| Crystal | Symmetry | Case | Method | Remark | Result |
|---|---|---|---|---|---|
| Zn7CdS8 | P3m1 | shear strain of +1.8% between the [0001] and [1-100] directions | r²SCAN | - | lowest optical phonon at the zone centre (negative if imaginary) 28.87 cm⁻¹; mean electronic relative permittivity 5.457; long-wavelength refractive index (mean over directions) 2.336 |
| PdPtFeMn | Pmmm | - | MACE-MPA-0 (machine-learned potential) | not the ground state | lowest optical phonon at the zone centre (negative if imaginary) 105.9 cm⁻¹ |
| SnTiSrBaO6 | Pmmm | - | PET-OMat-S+D3(BJ) (machine-learned potential) | - | lowest optical phonon at the zone centre (negative if imaginary) -244.3 cm⁻¹ |
| NbSi4C5 | R3m | - | PET-MAD-S 1.6 (machine-learned potential) | - | lowest optical phonon at the zone centre (negative if imaginary) 101.8 cm⁻¹ |
| ThIr2Si2 | P4/nmm | -1.5% biaxial strain in the (001) plane | r²SCAN | - | lowest optical phonon at the zone centre (negative if imaginary) 81.38 cm⁻¹ |
| InAlO3 | Pm-3m | - | MACE-MPA-0 (machine-learned potential) | - | lowest optical phonon at the zone centre (negative if imaginary) -166.0 cm⁻¹ |
| GaScO3 | I4/mcm | - | SevenNet-l3i5 (machine-learned potential) | - | lowest optical phonon at the zone centre (negative if imaginary) -312.7 cm⁻¹ |
| wurtzite InSb | P63mc | - | PET-OMat-S (machine-learned potential) | - | lowest optical phonon at the zone centre (negative if imaginary) 30.66 cm⁻¹ |